Computed values

According to r2SCAN, In6P2Sb3As in Pmm2 has an In3PAs2–In3PSb2 mixing energy (Pmm2 endmembers as reference) of 15.15 meV/atom.

At the r2SCAN level, the hafnium titanate(100) surface in Pmma (7.8 Å film) shows an E_surf of 0.96 J m-2.

According to MEAM (force field), the CoCu(100) surface in C2/m (4.0 Å film) has an E_surf of 1.37 J m-2.

According to PBE, substitutional Al on the Zn site in PtZnZr2 in P4mm (12.5% Al) has a density of electronic states g(E) within roughly 0.4 eV on either side of the Fermi level of 0.582 states/eV per atom.